Calculated properties

Task: estimate the r2SCAN with HSE06 band edges result for the N_O defect in triclinic SrSc₂(SeO₃)₄ (P-1) (site 2i at 0.28 0.02 0.68, in the growth that favours it most).
Answer: defect formation energy at mid-gap 3.49 eV